Computed values

crystal	system	method	remark	G_rel of the product complex (25 °C, reference: infinitely separated reactants) [kJ mol⁻¹]
aqueous cleavage of the Si-Sb bond of Si(OH)3-SbH2 (a cluster model of antimony-doped silicon) by HF	3 additional explicit water molecules, 1 M etchant, associative mechanism	r2SCAN-D4/SMD//B3LYP-D4	this method missed its lab check	-87.3
aqueous oxidation of the Ge-Ge bond of Ge(OH)2-Ge on an edge of a ten-atom cage cut from germanium and capped with H, as on a (100) face (a cluster model of germanium) by peracetic acid	reactants plus 3 explicit H2O, etchant conc. 1 M, multistep oxidative route	r2SCAN-D4/SMD//B3LYP-D4	this method missed its lab check	-350.8
aqueous acid attack by H3O⁺ on cluster-modeled Al2O3 (Al(OH)F(H2O)-OAl(OH)2(H2O)) with hydrolytic Al-O bond rupture	hydrolysis in 1 M etchant with 3 extra explicit solvent waters	PBE0-D3(BJ)/SMD//B3LYP-D4	this method missed its lab check; includes the metal's uptake of water; the metal may hold too few waters; forms with a further bridge, which can be much lower, were left out	-33.0
reaction of the HF2⁻ anion with Ti(OH)3–OTi(OH)3 (model compound for TiO2) that cleaves the Ti–O linkage in water	no explicit water beyond the model, etchant concentration 1 mol·L⁻¹, initial binding of the new group at the metal	ωB97M-V/C-PCM//B3LYP-D4	this method missed its lab check; includes the metal's uptake of water; the metal may hold too few waters; with so few waters the separated reactants lie too high, so the etchant seems too reactive; forms with a further bridge, which can be much lower, were left out	-34.8
Sn(OH)3–OIn(OH)2(H2O) cluster model of an oxide of In, Ga, Zn or Sn (cf. IGZO, ITO) with its Sn–O bond cleaved by OH⁻ in aqueous solution	hydrolysis in 1 M etchant with 3 extra explicit solvent waters	LC-ωPBE-D3(BJ)/SMD//B3LYP-D4	this method missed its lab check; includes the metal's uptake of water; the metal may hold too few waters; forms with a further bridge, which can be much lower, were left out	-92.1
splitting of the silicon model compound SiH(SiH3)2-SiH3 at the Si-Si bond by the OH⁻ anion in water	1 additional explicit water molecule(s), etchant 1 mol/L, associative pathway	ωB97M-V/SMD//B3LYP-D4	this method missed its lab check; with so few waters the separated reactants lie too high, so the etchant seems too reactive	-70.9
reaction in water of the H2PO4⁻ anion with the silicon nitride model compound Si(NHSiH3)F2-NHSiH3 to break the Si–N bond	3 additional explicit water molecules, 1 M etchant, associative mechanism	LC-ωPBE-D3(BJ)/SMD//B3LYP-D4	this method missed its lab check	-38.6
reaction in water of the OH⁻ anion with the silicon nitride model compound Si(OH)3-NHSi(NH2)3 to break the Si–N bond	3 additional explicit water molecules, 1 M etchant, associative mechanism	ωB97M-V/SMD//B3LYP-D4	this method missed its lab check	-39.5
the aqueous cleavage of the Hf-O bond of Hf(OH)3-OHf(OH)3 (a cluster model of HfO2) by HF	4 further explicit waters, etchant at 1 mol/L, a path on which the metal first binds the new group	LC-ωPBE-D3(BJ)/SMD//B3LYP-D4	this method missed its lab check; includes the metal's uptake of water; the metal may hold too few waters; forms with a further bridge, which can be much lower, were left out	-139.3
Si(OSiH3)3-NHSiH3 + H2PO4⁻ reaction in water (Si–N cleavage, silicon oxynitride cluster model)	3 additional explicit water molecules, 1 M etchant, associative mechanism	PBE0-D3(BJ)/SMD//B3LYP-D4	this method missed its lab check	-9.1
Ge–O scission by HF(aq) + H3O⁺(aq) in the Ge(OH)F2-OSiH3 cluster representing the oxide of SiGe	3 extra explicit H2O, [preassociated etchant] = 1 M, associative mechanism	r2SCAN-D4/SMD//B3LYP-D4	this method missed its lab check	-24.6
the aqueous cleavage of the Si-C bond of SiF3-CH2Si(OH)3 (a cluster model of SiC or SiCO) by HF2⁻	3 further explicit waters, etchant at 1 mol/L, associative path	ωB97M-V/C-PCM//B3LYP-D4	this method missed its lab check	-141.2
NH3-promoted aqueous-phase hydrolysis of the W-O linkage in the WO2(OH)-OWO2OH cluster representing WO3	hydrolysis in 1 M etchant with 3 extra explicit solvent waters	PBE0-D3(BJ)/SMD//B3LYP-D4	this method missed its lab check; includes the metal's uptake of water; the metal may hold too few waters; forms with a further bridge, which can be much lower, were left out	-53.1
aqueous acid attack by H3O⁺ on cluster-modeled SiCN (SiF3-NHCH3) with hydrolytic Si-N bond rupture	3 additional explicit water molecules, 1 M etchant, associative mechanism	ωB97M-V/SMD//B3LYP-D4	this method missed its lab check; probably too high, as the hydronium must stay beside the bond	-70.0
the aqueous cleavage of the Si-O bond of Si(OH)F2-OSiH3 (a cluster model of SiO2) by water	2 further explicit waters, in pure water, associative path	r2SCAN-D4/SMD//B3LYP-D4	this method missed its lab check	10.0
cleavage of the Ge–O bond of the germanium silicate cluster model GeF3-OSi(OH)3 by HF2⁻ in water	3 additional explicit water molecules, 1 M etchant, associative mechanism	ωB97M-V/SMD//B3LYP-D4	this method missed its lab check	-100.3
NH3-assisted Si(NH2)2F-N(SiH3)2 + H2O reaction (aqueous Si–N cleavage, silicon nitride cluster model)	3 additional explicit water molecules, 1 M etchant, associative mechanism	ωB97M-V/SMD//B3LYP-D4	this method missed its lab check	-41.7
wet-etch step in which aqueous H3PO4 breaks the Si-O bond of SiH2(OSiH3)-OSiH3 (a cluster representing HSQ)	3 additional explicit water molecules, 1 M etchant, associative mechanism	ωB97M-V/C-PCM//B3LYP-D4	this method missed its lab check	27.7
reaction in which peracetic acid oxidizes the Si–Ge bond of the SiGe model cluster Si(GeH3)(SiH3)(OH)–GeH3 in water	reactants plus 3 explicit H2O, etchant conc. 1 M, multistep oxidative route	ωB97M-V/SMD//B3LYP-D4	this method missed its lab check; a structure keeps a stray imaginary mode	-431.5
reaction in water of the H2PO4⁻ anion with the silicon nitride model compound Si(NHSiH3)2(NH2)-NHSiH3 to break the Si–N bond	3 additional explicit water molecules, 1 M etchant, associative mechanism	ωB97M-V/C-PCM//B3LYP-D4	this method missed its lab check	-16.0
reaction of the HF2⁻ anion with Sn(OH)3–OSn(OH)3 (model compound for SnO2) that cleaves the Sn–O linkage in water	pathway with the entering group first bound to the metal, at 1 M etchant with 4 more explicit waters	ωB97M-V/C-PCM//B3LYP-D4	this method missed its lab check; includes the metal's uptake of water; the metal may hold too few waters; forms with a further bridge, which can be much lower, were left out	-163.2
aqueous cleavage of the Si-Si bond of SiH(OH)-Si on an edge of a ten-atom silicon cage capped with H, as on a (100) face (a cluster model of silicon), by F⁻ with NH4⁺	3 extra explicit H2O, [preassociated etchant] = 1 M, associative mechanism	r2SCAN-D4/SMD//B3LYP-D4	this method missed its lab check	-47.2
the aqueous cleavage of the Ta-O bond of TaO(OH)2-OTaO(OH)2 (a cluster model of Ta2O5) by F⁻	4 further explicit waters, etchant at 1 mol/L, a path on which the metal first binds the new group	r2SCAN-D4/SMD//B3LYP-D4	this method missed its lab check; includes the metal's uptake of water; the metal may hold too few waters; forms with a further bridge, which can be much lower, were left out	-102.1
the aqueous cleavage of the B-O bond of B(OH)2-OSi(OH)3 (a cluster model of borosilicate glass) by water	2 further explicit waters, in pure water, associative path	LC-ωPBE-D3(BJ)/SMD//B3LYP-D4	this method missed its lab check	13.1